PbCdSeTe (R3m, No. 160), +1.6% uniaxial strain along [0001]
functional: PET-OMat-S (machine-learned potential)
V/N: 29 Å³/atom

Ba2SnTiO6 (P4/mmm), +1% biaxial strain in the (110) plane
functional: CHGNet 0.3.0 (machine-learned potential)
V/N: 14 Å³/atom

Nb$_5$N$_6$ (P6$_3$/mcm, No. 193)
functional: DFT-r2SCAN
remark: doubtful
near-Fermi-level density of states (DOS, window half-width ≈ 0.4 eV): 0.281 states/eV per atom

Mg$_5$HgSTe$_2$Se$_3$ (Cm, No. 8)
functional: DFT-PBEsol
electron effective mass: 0.15 m_e

GeSi$_4$C$_5$ (P3m1, No. 156), -0.5% biaxial strain in the (0001) plane
functional: DFT-PBEsol
ε$_⊥$ (normal to the (0001) plane): 0.101 %

In3NP2 (P3m1)
functional: PET-OMat-S (machine-learned potential)
V/N: 23 Å³/atom

InScAlAs$_3$ (Imm2, No. 44)
functional: DFT-PBEsol
V/N: 26 Å³/atom

InAlN$_2$ (Cm, No. 8)
functional: HSE06@PBE
computed band gap E$_g$: 2.3 eV
measured: Al0.5In0.5N (alloy, wurtzite, P63mc): optical gap 2.56 eV (film, sputtered on sapphire, degenerate n-type 10^20-10^21 cm-3, Burstein-Moss shifted)